Crystal & Space group & Method & Remark & Result & expt. \\
\hline
GeI$_{2}$/PbI$_{2}$ bilayer & - & r2SCAN+rVV10 & - & binding energy 8.91 meV/Å²; spacing 3.76 Å; interface dipole -0.00436 eV & - \\
orthorhombic BaBr$_{2}$(001)/trigonal SiO$_{2}$(10-10) & - & r2SCAN+rVV10 & - & shortest distance across 2.26 Å & - \\
Heusler Co$_{2}$FeGa(111)/hexagonal Zn(0001) & - & r2SCAN+rVV10 & - & work of separation 3.53 J/m²; shortest distance across 2.37 Å; contact potential -0.103 eV & - \\
Al$_{0.6875}$Ga$_{0.3125}$As$_{0.6875}$P$_{0.3125}$–GaAs heterointerface grown on GaAs(110) & - & HSE06+SOC & - & electron barrier from the first layer into the second -0.154 eV; hole barrier from the first layer into the second -0.503 eV; calculated first layer's gap 1.96 eV; calculated second layer's gap 1.30 eV & - \\
Sn(100) on AlF3(01−12) (rhombohedral trifluoride structure) & - & r2SCAN+rVV10 & this method failed a lab check: a work of adhesion's change between two substrates & work of separation 0.220 J/m²; work of adhesion (at most twice the metal's surface energy) 0.222 J/m²; contact angle 129 degrees & - \\
cubic Si(100) covered by perovskite NdScO$_{3}$(001), lattice match 3 & - & r2SCAN+rVV10 with HSE06 band edges & 4f levels left out & valence offset (film less substrate) -3.79 eV; conduction offset (film less substrate) 1.21 eV & - \\
cubic ZnGa$_{2}$O$_{4}$(110) covered by tetragonal AlInAs$_{2}$(112) [zincblende (110)] & - & r2SCAN+rVV10 with HSE06 band edges & - & valence offset (film less substrate) 3.05 eV; conduction offset (film less substrate) 0.0320 eV & - \\
orthorhombic Nb$_{4}$B$_{3}$C$_{2}$ & Cmcm & r2SCAN & - & shear modulus 209 GPa; Young's modulus 507 GPa & - \\
WC-type MoP(10-10) contact to monoclinic HfZrO$_{4}$(001) [ferroelectric hafnia (100)], lattice match 2 & - & r2SCAN+rVV10 with HSE06 band edges & this method failed a lab check: a barrier's change between two metals on one substrate & electron barrier 1.48 eV; hole barrier 4.24 eV & - \\
hexagonal La(0001)/rhombohedral SbI$_{3}$(0001) & - & r2SCAN+rVV10 & this method failed a lab check: work of separation & work of separation 1.82 J/m² & - \\
rock-salt MgO(100) covered by trigonal CaCd$_{2}$Sb$_{2}$(01-11), lattice match 2 & - & r2SCAN+rVV10 with HSE06 band edges & - & valence offset (film less substrate) 2.03 eV; conduction offset (film less substrate) -4.08 eV & - \\
Mo(110)–TiC(110) (rock salt structure) interface & - & r2SCAN+rVV10 & - & spacing 1.49 Å & - \\
cubic Th$_{3}$P$_{4}$(110)/cubic InP(110) & - & r2SCAN+rVV10 & - & work of separation 1.38 J/m²; shortest distance across 2.15 Å; interface dipole -0.384 eV & - \\
GaSb–AlSb heterointerface grown on GaAs$_{0.3125}$Sb$_{0.6875}$(110) & - & HSE06+SOC & - & electron barrier from the first layer into the second -0.0476 eV; hole barrier from the first layer into the second 0.404 eV; calculated first layer's gap 0.562 eV; calculated second layer's gap 0.918 eV & the interface of GaSb with AlSb: conduction band offset = 0.5 eV (in size, superlattice, photoemission), valence band offset = 0.4 eV (GaSb's edge is the higher, superlattice) \\
tetragonal MgF$_{2}$(110) covered by monoclinic Ta$_{2}$O$_{5}$(100) & - & r2SCAN+rVV10 with HSE06 band edges & - & valence offset (film less substrate) 2.28 eV; conduction offset (film less substrate) -2.67 eV & - \\
orthorhombic ZnGeN$_{2}$(010) covered by orthorhombic Ge$_{2}$ON$_{2}$(110) & - & r2SCAN+rVV10 with HSE06 band edges & - & valence offset (film less substrate) -1.32 eV; conduction offset (film less substrate) -0.128 eV & - \\